Computed values

amorphous Al2O3 with 7.2×10¹⁴ OH/cm², reaction C3H9OSi* + H2 → C3H10OSi + H* at a full inhibitor layer of (diethylamino)trimethylsilane (bound by SiMe3(NEt2) + H* → SiC3H9* + C4H11N; 2.7 per nm²), 1.11 nm² supercell by r2SCAN+rVV10 (remark: one patch of a glass that a learned potential made; the slab has a lower form) => Bader partial charge on the reacting Al atom in the transition-state structure 2.59 e, Bader partial charge on the reacting O atom in the transition-state structure -1.54 e